DFT results

DFT (PBEsol) predicts that monoclinic Zr7SnNb2C4N6 in No. 8 (pair in the middle configuration) (remark: doubtful: the reference from which the result counts may be unsound) has an energy change ΔE on forming the pair from isolated defects of -0.129 eV. hybrid DFT (HSE06) predicts that orthorhombic Au16Al7Ge in No. 69 (small pair separation) (remark: doubtful: it includes the strain energy of another functional's geometry) has an energy change ΔE on forming the pair from isolated defects of -0.152 eV. r2SCAN+rVV10 predicts that triclinic Ba7Tl12Zn2S14 in No. 1 (pair in the middle configuration) has an energy change ΔE on forming the pair from isolated defects of -0.471 eV. DFT (LDA) gives Zr10Mo10B2C13 in P1 (middle pair) (remark: doubtful: it includes the strain energy of another functional's geometry) an energy change ΔE on forming the pair from isolated defects of 0.325 eV.